Calculated properties

formula; case; functional; remark; intrinsic activation energy of the surface step, from the adsorbed reactant [eV]; reverse activation energy relative to the separately adsorbed products [eV]; TS energy vs. gas-phase reactant [eV]
the reaction CH3OH* → CH3* + OH* on Rh(111) precovered with 1.9 (Cp) per nm²; 1.57 nm² cell; RPBE//rev-vdW-DF2; a lower path, on which other bonds change too, may exist; 2.32; 2.16; 2.32